DFT results

Task: estimate the r2SCAN meta-GGA result for Pd4Cu5Au11 (C2/m).
Answer: computed band gap Eg 0.0 eV

Q: What does r2SCAN meta-GGA give for TcCoB (Pnma)?
A: The atomic volume is 10 Å³/atom.

Q: What does r²SCAN+rVV10 give for Ta2Si (I4/mcm)?
A: The heat of formation is -0.6 eV/atom.
When Ta2Si (I4/mcm) is measured, the formation enthalpy is -127 kJ/mol (298 K).

Task: estimate the DFT (PBEsol) result for HfNbC2 (R-3m).
Answer: atomic volume 12 Å³/atom